Simulation summary

θ-CuAl2 symmetric tilt grain boundary (101)[010] with substitutional Si on Al sites, with 4.34 solute atoms per square nanometre by r2SCAN meta-GGA (remark: a lower structure of the clean boundary exists) => smallest distance between an silicon atom and any copper atom 2.45 angstrom, smallest distance between an silicon atom and any aluminum atom 2.55 angstrom, net atomic charge of the Si solute from Bader analysis -0.67 e, additional expansion perpendicular to the boundary plane vs. the clean boundary -0.10 angstrom